At the r2SCAN, at 300 K with vibrations level, Gd3ScO6 (Cmc21) shows a V(300 K) from r2SCAN with phonon contributions of 14.22 Å3/atom.

According to HSE06 hybrid DFT, UPbK2O6 (Fm-3m, No. 225) has a computed energy band gap of 3.17 eV.

At the HSE06+D3 level, Sc2TeS2 (Immm, No. 71) shows a heat of formation of -1.92 eV per atom.

According to r2SCAN meta-GGA, RuTcY (Ima2, No. 46) has a G-modulus of 37 GPa and an elastic modulus (E) of 103 GPa.

According to r2SCAN+U, Ti8Fe4GdCa2NaO24 (Pmm2, No. 25) has a wavenumber of the lowest optical phonon at the Γ point of 56 1/cm.

At the r2SCAN meta-GGA level, the (111) surface of Ta3Nb (Pm-3n) shows a specific surface energy of 2.60 J/m².

According to PBE0, NbZrAcO6 (C2/m, No. 12) has a magnetic moment of 0.00 μ_B/atom.

According to HSE06 hybrid DFT, AlSnSbTe (R3m) has a computed lowest direct bandgap of 1.05 eV.

At the r2SCAN with the coupling to phonons level, AlSc3O (Pm-3m, No. 221) (spin-orbit: if heavy) shows a γ (r2SCAN, with SOC correction if any) of 10.63 mJ/(mol K²).

According to r2SCAN meta-GGA, GaLaN2 (Pbca, No. 61) has a mass per unit volume of 6.31 g/cm3, an energy relative to competing phases of 106 meV per atom and a cohesion energy of 5.09 eV per atom.

At the r2SCAN meta-GGA level, zinc-blende SnGe shows a mass per unit volume of 5.52 g/cm3, an energy relative to competing phases of 30 meV per atom, a cohesion energy of 3.54 eV per atom and a Fermi-level density of states of 0.00 per eV per atom.

According to r2SCAN meta-GGA, W2NaCs3O6S2 (P-3m1, No. 164) has a heat of formation of -2.05 eV per atom.

At the r2SCAN meta-GGA level, MgKHF2 (Pmma, No. 51) shows an ion-clamped dielectric constant (r²SCAN) of 2.33.

At the r2SCAN meta-GGA level, Cu7O8 (Immm, No. 71) shows a magnetic moment of 0.09 μ_B/atom.

At the r2SCAN+U level, MoCuBa2O6 (Cmc2_1, No. 36) shows a mass per unit volume of 6.46 g/cm3 and an energy relative to competing phases of 24 meV per atom.

According to r2SCAN+rVV10, LaSbTe (P4/nmm, No. 129) has a mass per unit volume of 6.92 g/cm3, an energy relative to competing phases of -91 meV per atom, a cohesion energy of 4.67 eV per atom and a Fermi-level density of states of 0.23 per eV per atom.